Computed values

In5AlAs2Sb4 [P1], P substituting for Sb (site 2 of 4), 1 in 12
functional: DFT-PBEsol
energy of substitution: -0.26 eV

AlB2-type B2Hf, Mn_Hf, 1 in 8
functional: OFR2
remark: doubtful: it includes the strain energy of another functional's geometry
energy of substitution: 3.15 eV